First-principles data

MoCoPt2 (space group Pmm2), spins parallel by HSE06 hybrid DFT => DOS near EF (about ±0.4 eV) 0.367 states/eV per atom, spin polarization P close to the Fermi level 26.32 %, maximum site-projected spin moment 2.371 μB
Li5CoSeO2 (space group P4/mmm) by AM05+U+SOC => maximum site-projected spin moment 1.924 μB, largest magnitude of the atomic orbital moment μL 0.009 μB
MgZrIrCo (space group #129) by PBEsol+DMFT => long-time d-shell moment in the paramagnet (maximum over sites) 0.447 μB, maximum instantaneous local moment of a d shell 1.455 μB, quasiparticle mass renormalization 1.828
WRhNi2 (space group #139), (100) plane strained biaxially by -1.5% by r2SCAN meta-GGA => V/N 12.3 Å3/atom